{"formula": "ZnO (zinc monoxide)", "case": "In_Zn center, charge +1", "xc": "DFT (r2SCAN)", "interatomic separation r(In-O) for the 3 O atoms closest to In [Å]": 2.06, "stretching force constant between indium and each of its 3 nearest oxygen atoms [eV/Å²]": 11.1, "In–O distance (4th nearest O atom) [Å]": 2.08, "bond-stretching force constant k between In and its 4th closest O atom [eV/Å²]": 9.9}
{"formula": "amorphous 2:1:1 indium-gallium-zinc oxide", "case": "O atom (bonded to 1 Ga and 2 Zn; 3.82 Å from the defect) at an O vacancy (charge +2; the missing O was bonded to 3 In; nearest metals In at 2.2 Å, In at 2.5 Å, Ga at 2.7 Å, Zn at 2.7 Å and Zn at 2.8 Å)", "xc": "DFT (r2SCAN)", "remark": "not checked against measurements; a learned potential made the glass; includes a lasting rearrangement of the glass; without the cell's charged background, about 0.2 eV higher per unit of positive charge; with the core hole its sign may differ", "O 1s binding energy shift in the initial-state approximation, relative to the O mean in the pristine film [eV]": -0.52, "initial-state O 1s core-level binding energy shift relative to the same atom in the defect-free structure [eV]": 0.15}
{"formula": "W_Al at the Σ3 (111)[1-10] STGB in CsCl-type RuAl", "case": "substituting on the most open Al site, one solute atom per 0.62 nm²", "xc": "DFT (r2SCAN)", "remark": "not checked against measurements", "segregation energy E_seg (zero: solute substituting in bulk RuAl, negative: bound) [eV]": 1.00}
{"formula": "aqueous [Si(H2SiO4)(H3SiO4)(OH)2]⁻", "case": "tetrahedral, singlet, ligand bound by 2 O, protonated at O ×5; ligand, in any protonation state: silicate", "xc": "B3LYP-D4/C-PCM with no outer waters", "harmonic wavenumber of the highest-frequency mode [cm^-1]": 3820}
{"formula": "Si3N4", "sg": "P63/m", "case": "β-Si3N4-type structure, in compression along [0001], other stresses relaxed", "xc": "DFT (r2SCAN)", "remark": "past the first instability in r2SCAN", "compressive Cauchy stress at a compressive strain of 12% [GPa]": 87.9, "compressive Cauchy stress at a compressive strain of 14% [GPa]": 108.6, "compressive Cauchy stress at a compressive strain of 16% [GPa]": 132.1, "compressive Cauchy stress at a compressive strain of 18% [GPa]": 157.8, "compressive Cauchy stress at a compressive strain of 20% [GPa]": 189.3, "compressive Cauchy stress at a compressive strain of 22% [GPa]": 221.4}
{"formula": "model SiOCH: methylated a-SiO2, 2.8 Si-CH3 nm⁻², 1.4 OH nm⁻²", "case": "reaction O-H* + Ru(C6H6)(chd) → O-Ru(chd)(C6H6·H)* (Ru(C6H6)(chd) = (benzene)(1,3-cyclohexadiene)ruthenium), 1.45 nm² cell", "xc": "r²SCAN+rVV10", "remark": "one patch of a glass that a learned potential made; the slab may have a lower form", "dTS(H–C) of the bond formed in the reaction [Å]": 1.37, "dTS(Ru–O) of the bond formed in the reaction [Å]": 2.17, "O–H separation at the saddle point for the bond that breaks [Å]": 1.26, "lower bound on the imaginary frequency of the transition state [cm^-1]": 1163}
{"formula": "SiO2 on Si(001) under 1.5% biaxial tension", "case": "O atom (bonded to 2 Si at 1.61 to 1.64 Å with an angle of 165°; 1.6 Å from the defect's centre; 0.3 Å into the amorphous SiO2 from the interface) at a Si dangling bond (backed by two Si and one O) (charge 0; spin moment 1 μB; 0.8 Å into the Si from the interface) in a stack", "xc": "HSE06 ΔSCF", "remark": "atoms' shifts narrowly missed their lab check; one small model of the interface; the mean of any spin-split line", "change in the same atom's O 1s binding energy on introducing the defect [eV]": -0.05}
{"formula": "hydroxylated monoclinic HfO2(-111), with 2.3 terminal OH and 2.3 bridging OH per nm²", "case": "surface Hf atom (bonded to 6 O, and to O of the adsorbate; 2.0 Å below the adsorbate-free surface's top heavy atom) beside reacted SiMe3(OMe) (split into C3H9Si (on O) and CH3O (on Hf)), coverage 0.76 per nm²", "xc": "HSE06 ΔSCF on r²SCAN+rVV10 geometries", "remark": "its lab check passed, but had no case like this; its calibration, in a metal, may not carry over; other products may be lower; less sure for a transition metal in a compound", "BE(Hf 4f7/2) relative to E_vac of the surface prior to adsorption (single-line experimental calibration) [eV]": 21.16}
{"formula": "corundum (aluminum(III) oxide)", "case": "Pd_Al center", "xc": "hybrid DFT (HSE06)", "nearest-neighbour distance dNN of Pd (neighbour: O), charge +1 [Å]": 1.96, "Δr(Pd) from the lattice site, q = +1 [Å]": 0.09, "nearest-neighbour distance dNN of Pd (neighbour: O), charge 0 [Å]": 1.97, "Δr(Pd) from the lattice site, q = 0 [Å]": 0.03, "nearest-neighbour distance dNN of Pd (neighbour: O), charge -1 [Å]": 2.06, "Δr(Pd) from the lattice site, q = -1 [Å]": 0.05}
{"formula": "reaction H2O* + O* → 2 OH* on Si-terminated tetragonal MoSi2(112) precovered with 14.5 O per nm²", "case": "1.24 nm² cell", "xc": "rev-vdW-DF2", "remark": "this method missed its lab check on clean surfaces' barriers; the layer has a lower arrangement that the search missed; the surface itself rearranges; the layer rearranges into a lower form than its reference; may include a further rebuilding of the surface", "change in transition-state energy from the clean surface, with both energies relative to the gas [eV]": -0.28}
{"formula": "InGaZnO4 with an amorphous structure", "case": "Zn atom (bonded to 5 O at 1.98 to 2.35 Å), defect-free, quenched sample 1", "xc": "LAK on r²SCAN geometries", "remark": "such values missed their lab check; a learned potential made the glass", "⁶⁷Zn C_Q [MHz]": 16.9}
{"formula": "SiH3N(CH3)2 on Mo(110)", "xc": "RPBE//rev-vdW-DF2", "remark": "the same calculation in rev-vdW-DF2 missed its lab check; some starts fell apart, so it may be short-lived", "E_ads (negative if bound) [eV]": -1.75, "reaction energy of formation from gaseous CH4, NH3, SiH4 and H2 [eV]": 0.38}
{"formula": "tetragonal ZrO2 in P42/nmc with La at 6.25% and Gd at 6.25% of the cation sites and O vacancies at 3.12% of the O sites for charge neutrality", "case": "stress-free, one quasi-random Zr28La2Gd2O62 cell", "xc": "DFT (PBEsol)", "remark": "not checked against measurements", "average ion-clamped dielectric constant ε∞": 5.45}
{"formula": "amorphous Ga-Zn oxide (Ga:Zn = 5:1)", "case": "O atom (bonded to 3 Ga; to 2 Ga without the defect; 3.97 Å from the defect) at interstitial H (charge +1; as a hydroxyl; nearest metals Ga at 2.4 Å, Ga at 2.6 Å, Ga at 2.6 Å, Ga at 2.8 Å and Ga at 3.4 Å)", "xc": "DFT (r2SCAN)", "remark": "not checked against measurements; a learned potential made the glass; includes a lasting rearrangement of the glass; without the cell's charged background, about 0.2 eV higher per unit of positive charge; with the core hole its sign may differ", "O 1s binding energy shift in the initial-state approximation, relative to the O mean in the pristine film [eV]": 0.56, "initial-state O 1s core-level binding energy shift relative to the same atom in the defect-free structure [eV]": 1.63}
{"formula": "the gas-phase dissociative ionization e⁻ + WSCl4 → WCl4⁺ + S + 2 e⁻", "xc": "ωB97M-V//ωB97X-D3(BJ)", "remark": "not checked against measurements", "Eth (thermochemical, 0 K) [eV]": 11.97}
{"formula": "P2O5-SiO2 glass with an atomic ratio Si:P of 8:1 (model composition Si32P4O74)", "case": "reaction P-O + H2O → P-OH + H-O of one molecule with one P-O bond, mean over 3 typical bonds", "xc": "rev-vdW-DF2 on r²SCAN+rVV10 geometries", "remark": "barely checked against measurements; the glass is a bond-switching model; probably about 0.2 eV too low, to judge by coupled cluster on molecules; the H passes by way of another atom; at some sites a higher saddle may lie on the way", "barrier height ΔE‡ relative to the infinitely separated molecule and glass [eV]": 1.35}
{"formula": "β-phase ZrF4(-111)", "case": "ligand transfer F* + Hacac → acac* + HF, which hands acac to a top Zr atom (originally bonded to 6 F), 1.80 nm² cell", "xc": "r²SCAN+rVV10", "remark": "not checked against measurements", "pre-reaction adsorption energy, negative for a bound state [eV]": -1.57, "energy change of reaction, separated reactants to products after desorption [eV]": -0.40, "energy change from the separated reactants to the products as adsorbed, desorption not included [eV]": -0.65, "desorption energy of the volatile product [eV]": 0.25}
{"formula": "TiO2:Al,Sb (rutile, 2 Al_Ti + 2 Sb_Ti in 8 f.u.)", "case": "lowest arrangement found, stress-free, space group Cmmm, the ideal rutile cell's axes a ≤ b", "xc": "DFT (LDA)", "remark": "the same calculation in PBEsol on the r2SCAN+rVV10 structure missed its lab check", "optical dielectric constant along the a axis": 5.12, "high-frequency relative permittivity ε∞ in the b direction": 5.12, "high-frequency dielectric constant along c": 6.31}
{"formula": "CH2CCHC(CH2)O adsorbed on Ni/Si-terminated NiSi(010) (axes b < a < c)", "xc": "r²SCAN+rVV10//rev-vdW-DF2", "remark": "the same calculation in rev-vdW-DF2 missed its lab check", "formation energy (gas-phase references: CH4, H2O, H2) [eV]": 4.31}
{"formula": "H_i point defect near the interface of a-HfO2 on a-InGaZn4O7", "case": "5.8 Å into the amorphous InGaZn4O7 from interface 1, bonded to 1 O at charge +1, bonded to 1 In at charge -1", "xc": "TASK", "remark": "one site in one model; one charge is only metastable; the glass itself may hold the carrier; the same calculation in HSE06 missed its lab check", "trap energy ET − EV for the +1/-1 transition, with respect to the a-InGaZn4O7 valence band [eV]": 2.35}
{"formula": "4H-SiC", "sg": "P63mc", "case": "Ga on Si's site next to a vacancy of C, on the hexagonal site of Si and the quasi-cubic site of C, net spin 0 μB at charge +1 and 1 μB at charge 0", "xc": "HSE06 + one-dimensional multiphonon theory", "remark": "other routes probably dominate; such values missed their lab check badly, and real capture can be far faster", "direct multiphonon hole capture cross-section at 300 K, charge state 0 [cm²]": 6.2e-24, "direct multiphonon hole capture cross-section at 150 K, charge state 0 [cm²]": 1.7e-24, "direct multiphonon hole capture cross-section at 450 K, charge state 0 [cm²]": 3.6e-23, "nonradiative hole capture coefficient at 300 K, direct multiphonon emission, for a centre initially in charge state 0 [cm³/s]": 5.7e-17, "Ea(σp) near 300 K, q = 0 before capture [eV]": 0.09}
{"formula": "TaSi2 (tantalum disilicide)", "sg": "P6222", "case": "Ag impurity, rich limits set by the pure elements or spontaneous vacancies, ignoring other compounds", "xc": "PBEsol on r²SCAN geometries", "remark": "the same calculation in r2SCAN missed its lab check; this route is in doubt", "equilibrium activation energy for diffusion by the Ta vacancy mechanism, relative to its most stable site (Ta-rich limit) [eV]": 11.28, "equilibrium activation energy for diffusion by the Ta vacancy mechanism, relative to its most stable site (Si-rich limit) [eV]": 6.94}
{"formula": "one H atom captured in an O vacancy in a-InGaZnO_x (In:Ga:Zn = 1:3:2)", "case": "charge 0, with H bonded to Ga at 1.69 Å, Ga at 1.73 Å, and 2.63 Å from the nearest O", "xc": "DFT (r2SCAN)", "remark": "a learned potential made the glass", "Bader net charge on hydrogen [e]": -0.49}
{"formula": "Ir (iridium)", "sg": "Fm-3m", "case": "loosely packed step along the [11-2] direction on the (111) facet, unreconstructed, one layer high, from the vicinal (465) surface with terraces 13.6 Å wide", "xc": "r²SCAN+rVV10 on rescaled PBEsol geometries", "remark": "this method missed its lab check", "step formation energy E_step per unit cell along the step [meV]": 1405, "formation energy per unit length of step edge [meV/Å]": 298.1}